DFT results

corundum (Al2O3), substitutional Be impurity at the Al site, charge 0, spin 1/2, about C1 symmetry by DD-PBE0 on HSE06 geometries => net spin on all the Al atoms -0.02 electrons, net spin on all the Be atoms 0.00 electrons, net spin on all the O atoms 1.02 electrons
wurtzite AlN in P63mc, Hf on Al's site next to Mg on Al's site, charge -1, spin 1/2, about Cs symmetry by DD-PBE0 on HSE06 geometries => net spin on all the Al atoms 0.37 electrons, net spin on all the Hf atoms 0.31 electrons, net spin on all the Mg atoms 0.00 electrons, net spin on all the N atoms 0.32 electrons